crystal, symmetry, system, method, electron work function [eV]
Rh₂CdSn intermetallic, "Fm3̄m, No. 225", "(110) facet, 4.5 Å thick film", PBEsol, 4.61
Zr₃Al intermetallic, -, "slab cut parallel to the (0001) plane, approximately 10 Å thick, with Na on the outermost Zr sites", r²SCAN, 3.20
tantalum niobium carbide (TaNbC), "P3m1, No. 156", "(112̄0) facet, 4.7 Å thick film", PBEsol, 3.58
RhPd2, P-3m1, "(0001) surface, 13.5 Å film", r²SCAN, 5.06